Calculated properties

Formula & System & Theory & Remark & Initial-state ΔBE(Zn 1s) vs. the Zn mean in the defect-free film [eV] & Initial-state Zn 1s core-level shift (CLS) from the same atom's binding energy in the pristine structure [eV] \\
\hline
amorphous InGaZnO4 of low density (5.53 g/cm³) & Zn atom (bonded to 4 O; 3.97 Å from the defect) at an O vacancy (charge +2; the missing O was bonded to 1 In, 1 Ga and 2 Zn; nearest metals Ga at 2.4 Å, In at 2.5 Å, Zn at 2.5 Å, Zn at 2.8 Å and Ga at 3.2 Å) & r²SCAN & not checked against measurements; a learned potential made the glass; without the cell's charged background, about 0.2 eV higher per unit of positive charge; with the core hole its sign may differ & 0.11 & 0.08 \\